{"compound": "tetragonal ScCuOS", "space_group": "P4/nmm, No. 129", "method": "SCAN+rVV10", "directionally averaged hole effective mass (harmonic mean) [m₀]": 0.827}
{"compound": "trigonal RbSnP", "space_group": "P3m1, No. 156", "method": "TASK", "directionally averaged hole effective mass (harmonic mean) [m₀]": 0.659}
{"compound": "PbCdSSe", "space_group": "C2/m", "method": "DFT (PBEsol)", "directionally averaged hole effective mass (harmonic mean) [m₀]": 0.468, "Voigt–Reuss–Hill shear modulus [GPa]": 25.37, "Young's modulus (Voigt–Reuss–Hill average) [GPa]": 67.18, "Poisson's ratio from the Hill-averaged bulk and shear moduli": 0.324, "polycrystalline longitudinal elastic wave velocity vl [km/s]": 3.607}
{"compound": "monoclinic Rb2NaInI3Cl", "space_group": "Pm, No. 6", "method": "DFT (PBEsol)", "directionally averaged hole effective mass (harmonic mean) [m₀]": 1.003, "maximum phonon frequency at Γ (simulation cell) [1/cm]": 148.3}
{"compound": "KNa2TlCl4", "space_group": "P2/m", "method": "HSE03", "directionally averaged hole effective mass (harmonic mean) [m₀]": 1.423, "Voigt–Reuss–Hill shear modulus [GPa]": 10.42, "Young's modulus (Voigt–Reuss–Hill average) [GPa]": 26.76, "Poisson's ratio from the Hill-averaged bulk and shear moduli": 0.284, "polycrystalline longitudinal elastic wave velocity vl [km/s]": 3.267, "S-wave velocity of the polycrystalline material [km/s]": 1.795}
{"compound": "tetragonal Cs2AsCl5", "space_group": "I4mm, No. 107", "method": "TASK", "remark": "doubtful", "directionally averaged hole effective mass (harmonic mean) [m₀]": 3.432}
{"compound": "hexagonal silver cyanide (AgCN)", "space_group": "P6mm, No. 183", "method": "mTASK", "directionally averaged hole effective mass (harmonic mean) [m₀]": 1.496}
{"compound": "SnSi4C5", "space_group": "Imm2", "method": "DFT-LDA", "directionally averaged hole effective mass (harmonic mean) [m₀]": 0.591}
{"compound": "tetragonal BeZnCd2S4", "space_group": "P-42m, No. 111", "method": "TASK", "directionally averaged hole effective mass (harmonic mean) [m₀]": 0.539}
{"compound": "trigonal RbCdTlCl6", "space_group": "P312, No. 149", "method": "DFT (PBEsol)", "remark": "doubtful", "directionally averaged hole effective mass (harmonic mean) [m₀]": 5.189}
{"compound": "monoclinic YInSi2O7", "space_group": "C2, No. 5", "method": "DFT (PBEsol)", "directionally averaged hole effective mass (harmonic mean) [m₀]": 2.349, "Voigt–Reuss–Hill shear modulus [GPa]": 58.63, "Young's modulus (Voigt–Reuss–Hill average) [GPa]": 155.2, "maximum phonon frequency at Γ (simulation cell) [1/cm]": 1054, "Poisson's ratio from the Hill-averaged bulk and shear moduli": 0.323, "polycrystalline longitudinal elastic wave velocity vl [km/s]": 7.053}
{"compound": "triclinic KSnSe3", "space_group": "P-1, No. 2", "method": "DFT-LDA", "directionally averaged hole effective mass (harmonic mean) [m₀]": 0.996}